Computed values

We ran r2SCAN+SOC on Sn2NbTaS4Se4 (P-1) (remark: doubtful: it includes the strain energy of another functional's geometry) and found that its excess enthalpy over a mechanical mixture of C2/m NbSnS2Se2 and C2/m TaSnS2Se2 is -1.620 meV per atom.